First-principles data

Task: estimate the rev-vdW-DF2//r2SCAN+rVV10 result for the reaction O-H* + SiMe3(NEt2) → O-SiMe2(NEt2)* + CH4 (first ligand exchange) on α-cristobalite SiO2(101) with single silanols (one OH per surface Si) at 4.9 per nm² (slab model with a 1.63 nm² lateral cell) (remark: r2SCAN+rVV10 missed its lab check on barriers).
Answer: activation barrier (from the adsorbed state) 1.82 eV, transition-state energy (relative to the separated reactants) 0.94 eV, reverse barrier (from the adsorbed products) 2.83 eV and overall barrier (largest rise from any state to a later one, desorption included) 1.82 eV

Task: estimate the rev-vdW-DF2//r2SCAN+rVV10 result for the reaction aniline → aniline* (which only swaps a proton with the surface) on amorphous HfO2 surface bearing 6.7 OH groups per nm² (1.19 nm² of surface per supercell) (remark: r2SCAN+rVV10 missed its lab check on barriers; one patch of a glass that a learned potential made; the saddle may be that of another motion; the step only swaps a proton, and leaves the molecule whole).
Answer: activation barrier (from the adsorbed state) 1.14 eV and transition-state energy (relative to the separated reactants) -0.05 eV

Q: What does r2SCAN+rVV10 give for the etch step (*N)2SiF2 + HF(g) → (*N)SiF3 + *NH (HF breaking the Si-N back bond; once the site has reacted with 1 HF; the site also has a dative bond to *NH2) on F/NH-terminated β-Si3N4(0001) (6.0 F/nm², 6.0 NH/nm²) (simulation box with 1.50 nm² in-plane area) (remark: this method missed its lab check on barriers; a lower adsorbed state, with the proton already passed, may exist)?
A: The activation barrier (from the adsorbed state) is 0.96 eV.

Q: What does ωB97M-V//r2SCAN+rVV10 with a CCSD(T) cluster correction give for the reaction Ge2H6(g) + H* → GeH3* + GeH4(g) (exchange with a surface group; the molecule's Ge atom gives one of its own H atoms to the leaving group, and takes the surface's) at a surface Si atom on H-terminated Si(110) (slab model with a 1.25 nm² lateral cell) (remark: not checked against measurements; a lower path may exist)?
A: The activation barrier (from the adsorbed state) is 1.66 eV, the transition-state energy (relative to the separated reactants) is 1.36 eV, the reverse barrier (from the adsorbed products) is 1.67 eV and the overall barrier (largest rise from any state to a later one, desorption included) is 1.66 eV.

Q: What does r2SCAN+rVV10 give for the reaction SiH2Cl2(g) → SiH2Cl* + Cl* (dissociative adsorption; SiH2Cl goes to the Ge atom and Cl to the Si atom) at the two atoms of one dimer (bare Ge and bare Si) on otherwise H-covered Ge(001)-2×1 (2.56 nm² cell) (remark: this method missed its lab check on barriers; a barrierless path may exist)?
A: The activation barrier (from the adsorbed state) is 0.10 eV, the transition-state energy (relative to the separated reactants) is -0.28 eV, the reverse barrier is 1.74 eV and the overall barrier (largest rise from any state to a later one) is 0.10 eV.

Q: What does RPBE//r2SCAN+rVV10 give for the reaction C2H4(g) → C2H4* (addition to dangling bonds; one C atom bonds to the bare site) at a bare C atom at a step's edge on H-covered 4H-SiC(0001) with bilayer steps, apart from the reacting sites (H* on an C next to the site, 2.62 nm² cell) (remark: r2SCAN+rVV10 missed its lab check on barriers)?
A: The activation barrier (from the adsorbed state) is 0.59 eV, the transition-state energy (relative to the separated reactants) is 0.72 eV, the reverse barrier is 0.43 eV and the overall barrier (largest rise from any state to a later one) is 0.72 eV.

Task: estimate the r2SCAN+rVV10 result for the reaction Si-N + HCl → Si-Cl + H-N of one molecule with one Si-N bond in amorphous hydrogenated silicon carbonitride (a-SiCN:H) containing 39 at.% hydrogen (Si36N22C28H54 model) (site-averaged over 3 representative bonds) (remark: barely checked against measurements; the glass is a bond-switching model; probably about 0.2 eV too low, to judge by coupled cluster on molecules; many such bonds gave no path; at some sites a higher saddle may lie on the way; at some sites the molecule is no longer intact at the start).
Answer: activation barrier (from the molecule's lowest state beside the bond) 1.04 eV

Q: What does r2SCAN+rVV10 give for the reaction MoF6 → MoF4* + F* + F* (in which further bonds part too) on clean (110) surface of tungsten (1.13 nm² of surface per supercell) (remark: this method missed its lab check on barriers; a higher saddle may lie on the way; a structure isn't fully relaxed; other bonds change too; the saddle may be that of another motion)?
A: The activation barrier (from the adsorbed state) is 0.24 eV and the transition-state energy (relative to the separated reactants) is -3.24 eV.